Simulation summary

bismuth at the Σ17 (530)[001] symmetric tilt boundary of bcc Mo, Mo substitutional site, 3.0 Å off the boundary plane, 1 solute/0.87 nm²
functional: DFT-r2SCAN
remark: this method missed its lab check
segregation energy from a substitutional site in bulk Mo (negative if bound): -0.97 eV

Ag at the coincidence interface of Mo(110) with TiN(001), one solute atom per 0.84 nm², matched at 12:10 surface cells, rotated by 26.2°, TiN strained by -1.9% and -4.1%
functional: RPBE
remark: not checked against measurements; an idealized interface, with no sites tried inside the TiN
segregation energy from a substitutional site in bulk Mo (negative if bound) (most stable site): -1.12 eV